[DFT-PBEsol] orthorhombic LaRu2CP (Cmcm): theoretical band gap = 0.00 eV
[DFT (LDA)] monoclinic Sb2AsS2 (C2/m), +2.25% biaxial strain in the (001) plane, other dimensions held (remark: doubtful: the gap is so narrow that the bands may be crossed or inverted): theoretical band gap = 0.09 eV
[DFT-HSE06] IrGa2O6 (Pnnm), +2% uniaxial strain along [100]: theoretical band gap = 0.00 eV
[DFT-HSE06] rhombohedral ordered Hg0.4Mg0.6S0.2Se0.8 (R3m): theoretical band gap = 1.06 eV